{"formula": "MoVS4", "sg": "P-6m2", "case": "neutral S vacancy (next to 3 Mo), 24-atom cell", "xc": "r2SCAN+D3(BJ)", "DOS within ~0.4 eV of EF [states/eV per atom]": 0.217, "spin polarization around the Fermi energy [%]": -35.06, "net μ_spin per cell [μB]": 3.702, "highest spin moment of any atom [μB]": 0.845}
{"formula": "AuCu intermetallic", "sg": "P6̄m2", "case": "neutral H at an interstitial site, 36-atom simulation cell", "xc": "PBE", "DOS within ~0.4 eV of EF [states/eV per atom]": 0.298}
{"formula": "BePbAsP", "sg": "R3m", "xc": "PBE", "DOS within ~0.4 eV of EF [states/eV per atom]": 0.136}
{"formula": "TiVZn6", "sg": "P4/mmm", "xc": "LDA", "DOS within ~0.4 eV of EF [states/eV per atom]": 0.621}